DFT results

* YAuOSe in Cmme, No. 67: SevenNet-l3i5 (machine-learned potential) energy of formation -1.90 eV/atom
* In3GaS4 in Cm, No. 8, (100) biaxial strain, ε = -2%: DFT (LDA) calculated band gap 1.12 eV
* ZrTaBSn in P3m1, No. 156: DFT-r2SCAN calculated band gap 0.00 eV
* LuCr4C4 in I4/m, No. 87: SevenNet-0 (machine-learned potential) elastic constant C44 73.01 GPa, Poisson's ratio (Hill average) 0.328, longitudinal speed of sound in a polycrystal 5.762 km/s, transverse speed of sound in a polycrystal 2.919 km/s, elastic Debye temperature 445.6 K
* Mg7Sn in P-6m2, No. 187: vdW-DF2 volume 23.5 Å³/atom
* TaIrCo4 in F-43m, No. 216: DFT-r2SCAN (remark: doubtful) energy of formation -0.22 eV/atom
* Pb3MgSe4 in I4/mmm: MACE-MPA-0 (machine-learned potential) energy of formation -0.68 eV/atom
* Rb2CdSnTe4 in I-42m, No. 121: PET-OMAD-S (machine-learned potential) elastic constant C44 8.03 GPa, Poisson's ratio (Hill average) 0.238, longitudinal speed of sound in a polycrystal 2.297 km/s, transverse speed of sound in a polycrystal 1.346 km/s, elastic Debye temperature 135.6 K